ωB97X-D3(BJ) gives the gas-phase reaction HfCpCl3 + SiH(NH2)3 → HfHCpCl2 + SiCl(NH2)3 (second reactant: a molecular model of a hydride on nitride; surface modeled: silicon nitride) (remark: another of the model's groups binds in the highest saddle, which may lie too low) a singlet TS entropy relative to isolated reactants (T = 298 K, p = 1 bar) of -221.9 J/(mol K) and a zero-point energy of the singlet transition state relative to the separated reactants of 8.5 kJ mol⁻¹.